{"compound": "tetragonal Cd2SnSiAs4", "space_group": "I-4", "system": "Vac_As", "method": "DD-RSH-CAM", "donor level (+/0) above E_v [eV]": 0.59, "donor level (+/0) below E_c [eV]": 0.39, "acceptor level (0/-) above E_v [eV]": 0.70, "acceptor level (0/-) below E_c [eV]": 0.28}
{"compound": "rhombohedral Bi2TeS2", "space_group": "R3m", "system": "Vac_S, Wyckoff position 3a (0, 0, 0.83)", "method": "HSE06", "remark": "further charges may be stable", "transition level (2+/0) above E_v [eV]": 1.08, "transition level (2+/0) below E_c [eV]": 0.07}
{"compound": "alpha-SnO", "system": "Sn_i", "method": "HSE06", "remark": "further charges may be stable", "double donor level (2+/+) above E_v [eV]": 0.14, "double donor level (2+/+) below E_c [eV]": 0.20}
{"compound": "Si42.86N57.14 glass", "system": "Ag_i, site-averaged", "method": "r2SCAN", "remark": "the same calculation in HSE06 failed its lab check in oxides; a learned potential made the glass", "triple donor level (3+/2+) above E_v [eV]": -0.75, "transition level (3+/+) above E_v [eV]": -0.61}
{"compound": "orthorhombic SrMgGe", "space_group": "Pnma", "system": "B_Ge", "method": "HSE06", "acceptor level (0/-) above E_v [eV]": 0.00, "acceptor level (0/-) below E_c [eV]": 0.39}
{"compound": "trigonal Bi4In2S9", "space_group": "P-3c1", "system": "S_i", "method": "r2SCAN+rVV10 with HSE06 band edges", "remark": "further charges may be stable", "transition level (0/2-) above E_v [eV]": 0.69, "transition level (0/2-) below E_c [eV]": 0.56}
{"compound": "rhombohedral perovskite LaAlO3", "system": "Sr_La", "method": "HSE06", "donor level (+/0) above E_v [eV]": 0.11, "donor level (+/0) below E_c [eV]": 5.36, "acceptor level (0/-) above E_v [eV]": 0.22, "acceptor level (0/-) below E_c [eV]": 5.24}
{"compound": "monoclinic Sr6SeS5", "space_group": "C2/m", "system": "Se_i", "method": "DD-RSH-CAM", "double donor level (2+/+) above E_v [eV]": 0.41, "double donor level (2+/+) below E_c [eV]": 3.74, "donor level (+/0) above E_v [eV]": 0.69, "donor level (+/0) below E_c [eV]": 3.45, "transition level (0/2-) above E_v [eV]": 3.85, "transition level (0/2-) below E_c [eV]": 0.30}
{"compound": "rhombohedral Ag2Cd3P10", "space_group": "R3m", "system": "Vac_P, on the 9b lattice site at 0.18, 0.82, 0.24", "method": "DD-RSH-CAM", "donor level (+/0) above E_v [eV]": 1.02, "donor level (+/0) below E_c [eV]": 0.45, "acceptor level (0/-) above E_v [eV]": 1.13, "acceptor level (0/-) below E_c [eV]": 0.34}
{"compound": "ZnBe3Te4", "space_group": "P-43m", "system": "interstitial Be", "method": "HSE06", "remark": "further charges may be stable", "double donor level (2+/+) above E_v [eV]": 1.02, "double donor level (2+/+) below E_c [eV]": 1.69, "donor level (+/0) above E_v [eV]": 1.46, "donor level (+/0) below E_c [eV]": 1.25}
{"compound": "monoclinic ordered SrSe0.25S0.75", "space_group": "C2/m", "system": "Se_i", "method": "DD-RSH-CAM", "double donor level (2+/+) above E_v [eV]": 0.36, "transition level (0/2-) above E_v [eV]": 3.73, "transition level (0/2-) below E_c [eV]": 0.31}
{"compound": "CuAu-ordered Ga2SbAs", "space_group": "P-4m2", "system": "Sb on Ga's site", "method": "HSE06", "remark": "further charges may be stable", "double donor level (2+/+) above E_v [eV]": 0.33, "double donor level (2+/+) below E_c [eV]": 0.33, "donor level (+/0) above E_v [eV]": 0.58, "donor level (+/0) below E_c [eV]": 0.08}
{"compound": "orthorhombic ordered W0.5Mo0.5S2", "space_group": "Cmm2", "system": "Mo_i", "method": "HSE06", "double donor level (2+/+) above E_v [eV]": 0.40}
{"compound": "rhombohedral MgZnSeS", "space_group": "R3m", "system": "Vac_Zn", "method": "DD-RSH-CAM", "remark": "further charges may be stable", "triple donor level (3+/2+) above E_v [eV]": 0.06}
{"compound": "tetragonal K2SeBr6", "space_group": "P4/mnc", "system": "H_i", "method": "HSE06", "remark": "further charges may be stable", "transition level (+/-) above E_v [eV]": 1.61, "transition level (+/-) below E_c [eV]": 0.86}
{"compound": "hexagonal Sr4Nb2O9", "space_group": "P63/m", "system": "W_Nb", "method": "r2SCAN with HSE06 band edges", "donor level (+/0) above E_v [eV]": 4.11, "donor level (+/0) below E_c [eV]": 1.31, "acceptor level (0/-) above E_v [eV]": 4.46, "acceptor level (0/-) below E_c [eV]": 0.96}
{"compound": "trigonal Hf2(CN2)N2", "space_group": "P-3m1", "system": "Cu_i", "method": "r2SCAN with HSE06 band edges", "transition level (3+/+) above E_v [eV]": 0.02, "transition level (3+/+) below E_c [eV]": 3.52}
{"compound": "monoclinic CuAsO4", "space_group": "C2/m", "system": "Cu_i", "method": "r2SCAN+rVV10 with HSE06 band edges", "remark": "further charges may be stable", "triple donor level (3+/2+) above E_v [eV]": 0.13}
{"compound": "monoclinic Cu2TiSe3", "space_group": "C2/m", "system": "H_i", "method": "DD-RSH-CAM", "donor level (+/0) above E_v [eV]": 0.46, "donor level (+/0) below E_c [eV]": 0.48}
{"compound": "wurtzite BeO", "space_group": "P63mc", "system": "Li_Be–Li_Be pair", "method": "r2SCAN", "acceptor level (0/-) above E_v [eV]": 0.35}
{"compound": "Si40N40O20 glass", "system": "Ag_Si, site-averaged", "method": "HSE06", "remark": "this method failed its lab check in oxides; a learned potential made the glass", "double acceptor level (-/2-) above E_v [eV]": 2.67, "double acceptor level (-/2-) below E_c [eV]": 2.02}
{"compound": "hexagonal Sr3Ta6Si4O26", "space_group": "P-62m", "system": "Vac_Ta", "method": "HSE06", "triple donor level (3+/2+) above E_v [eV]": 0.94}
{"compound": "aktashite (Cu6Hg3As4S12)", "system": "F_S, on the 9b lattice site at 0.11, 0.34, 0.72", "method": "HSE06", "transition level (+/-) above E_v [eV]": 0.45, "transition level (+/-) below E_c [eV]": 0.79}
{"compound": "wurtzite BP", "system": "P_i", "method": "HSE06", "donor level (+/0) above E_v [eV]": 0.72, "donor level (+/0) below E_c [eV]": 0.99, "acceptor level (0/-) above E_v [eV]": 0.74, "acceptor level (0/-) below E_c [eV]": 0.97}
{"compound": "α-ZnP2O6", "space_group": "C2/c", "system": "C_O, Wyckoff position 8f (0.15, 0.26, 0.19)", "method": "r2SCAN with HSE06 band edges", "transition level (4+/2+) above E_v [eV]": 1.25, "transition level (4+/2+) below E_c [eV]": 5.83, "double donor level (2+/+) above E_v [eV]": 2.23, "double acceptor level (-/2-) above E_v [eV]": 4.33, "double acceptor level (-/2-) below E_c [eV]": 2.75}
{"compound": "TiGe2O6", "space_group": "C2/c", "system": "Nb on Ti's site", "method": "r2SCAN with HSE06 band edges", "remark": "further charges may be stable", "donor level (+/0) above E_v [eV]": 4.47, "donor level (+/0) below E_c [eV]": 0.66}
{"compound": "orthorhombic LiInSe2", "system": "In_i", "method": "r2SCAN+rVV10 with HSE06 band edges", "transition level (3+/+) above E_v [eV]": 1.43, "transition level (3+/+) below E_c [eV]": 1.23}
{"compound": "Y3Au3Bi4", "space_group": "I-43d", "system": "Fe on Y's site", "method": "r2SCAN+rVV10 with HSE06 band edges", "double acceptor level (-/2-) above E_v [eV]": 0.55, "double acceptor level (-/2-) below E_c [eV]": 0.20}
{"compound": "alpha-Ge", "system": "Vac_Ge–Vac_Ge pair", "method": "HSE06", "acceptor level (0/-) above E_v [eV]": 0.12, "acceptor level (0/-) below E_c [eV]": 0.63, "double acceptor level (-/2-) above E_v [eV]": 0.30, "double acceptor level (-/2-) below E_c [eV]": 0.45}
{"compound": "rocksalt BaO", "space_group": "Fm-3m", "system": "C_O", "method": "r2SCAN with HSE06 band edges", "remark": "further charges may be stable", "transition level (4+/2+) above E_v [eV]": 2.05, "transition level (4+/2+) below E_c [eV]": 1.27, "transition level (2+/0) above E_v [eV]": 2.20, "transition level (2+/0) below E_c [eV]": 1.12}
{"compound": "trigonal Ge3N4", "space_group": "P31c", "system": "N_i", "method": "r2SCAN with HSE06 band edges", "remark": "further charges may be stable", "transition level (3+/+) above E_v [eV]": 1.09, "transition level (-/3-) below E_c [eV]": 0.47}
{"compound": "KLi4NbO5", "space_group": "P-1", "system": "Nb on Li's site, site 2i at 0.39 0.66 0.11", "method": "r2SCAN with HSE06 band edges", "remark": "further charges may be stable", "acceptor level (0/-) above E_v [eV]": 4.62, "acceptor level (0/-) below E_c [eV]": 0.98, "double acceptor level (-/2-) above E_v [eV]": 5.18, "double acceptor level (-/2-) below E_c [eV]": 0.42}